Computed values

Task: estimate the DD-PBE0 on HSE06 geometries result for a complex of titanium incorporated on the aluminum sublattice and beryllium incorporated on the aluminum sublattice (Ti_Al–Be_Al) in wurtzite AlN [P63mc] (charge +1, spin 1/2, about Cs symmetry, nucleus: Ti with 4 N at 1.91 Å, part of the defect, 5.0 Å from the atom with the most spin) (remark: transition-metal guests' couplings missed their lab check).
Answer: isotropic hyperfine parameter a for ⁴⁷Ti -1.92 MHz and A_dip(⁴⁷Ti) (A∥ = A_iso + 2A_dip) -0.15 MHz

Q: What does r2SCAN+rVV10 give for single-layer In2S3 with an α-In2Se3-type structure (at -2% biaxial strain, in a form with sixfold metals and the middle anion off-centre, on the polar form's lattice) (remark: not checked against measurements)?
A: The ΔE relative to the polar phase is -84.82 meV per 5-atom cell.

Q: What does RPBE give for Sb substituting for Si at the tetragonal MoSi2(110)/N-terminated TiN(111) coincidence interface (one solute atom per 0.71 nm², matched at 4:9 surface cells, rotated by 0.1°, TiN strained by 0.9% and 0.6%) (remark: the same calculation in r2SCAN missed its lab check; an idealized interface, with no sites tried inside the TiN; the fracture surfaces are metastable)?
A: The Rice-Wang embrittlement energy per solute atom, signed negative for embrittlers and positive for cohesion enhancers, solute ending up on the TiN fracture surface is 0.07 eV.

Task: estimate the DFT (r2SCAN) result for N-doped Pca2₁ Hf0.5Zr0.5O2 with N substituting on 3.12% of the anion sublattice and compensating O vacancies on 1.56% of O sites ((111) film at 0% biaxial strain, one quasi-random Hf16Zr16O61N2 cell, uniform polarization reversal with oxygen crossing the cation planes, through Pbcm) (remark: the same calculation in r2SCAN+rVV10 missed its lab check; real films switch at far lower fields).
Answer: intrinsic coercive field from the maximum slope of the switching path, forward 18.6 MV/cm and backward-switching intrinsic E_c, from the steepest gradient of the energy–polarization path 17.5 MV/cm